[DFT-LDA] single-layer CuInP2S6 with the CuInP2S6 structure, nonpolar phase at the polar phase's lattice constants, under -1% biaxial strain (remark: not checked against measurements): energy relative to the polar form = 185.82 meV per 10-atom cell
[GGA-PBEsol] a CuInP2S6-type monolayer of CuInP2Se6, in a form with no polar shift, on the polar form's lattice (remark: not checked against measurements): energy relative to the polar form = 61 meV per 10-atom cell